When La2AuAgAl6 (P4mm) (+1% uniaxial strain along [010]) is calculated with GGA-PBEsol, the density of states N(E) averaged over approximately EF ± 0.2 eV is 0.259 states/eV per atom, the strain energy is 0.704 meV/atom and the uniaxial stress σ (positive in tension) is 1.143 GPa.